Simulation summary

LaPt3Al2 [P6/mmm], Pb at the Al position (Pb(Al)), 1/12 substitution / r2SCAN+SOC / density of states within about 0.4 eV of the Fermi level: 0.366 states/eV per atom
Ti2CSb [R-3m], N at the C position (N(C)), 1/7 substitution / r²SCAN / density of states within about 0.4 eV of the Fermi level: 0.791 states/eV per atom
La6SnGe [P4/mmm] / mBEEF / density of states within about 0.4 eV of the Fermi level: 1.143 states/eV per atom
Ti2Ni2Al [P4/mbm] / BEEF-vdW / density of states within about 0.4 eV of the Fermi level: 0.714 states/eV per atom
Si4CGe3 [P-4m2] / AM05 / density of states within about 0.4 eV of the Fermi level: 0.092 states/eV per atom
Sc2AlN [P63/mmc] / BLYP / density of states within about 0.4 eV of the Fermi level: 0.569 states/eV per atom
Ag2Zn2Sn [P4/mbm] / r²SCAN / density of states within about 0.4 eV of the Fermi level: 0.292 states/eV per atom
Ti4Nb4Rh [I4/mmm] / r2SCAN+SOC / density of states within about 0.4 eV of the Fermi level: 1.284 states/eV per atom